V_O–F complex near the a-Al2O3/bixbyite In2O3(001) interface, 2.4 Å away from interface 1, within the bixbyite In2O3 by hybrid DFT (HSE06) (remark: one site in one model; shallow levels aren't counted) → stable defect charge q over the entire band gap of bixbyite-type In2O3 1 e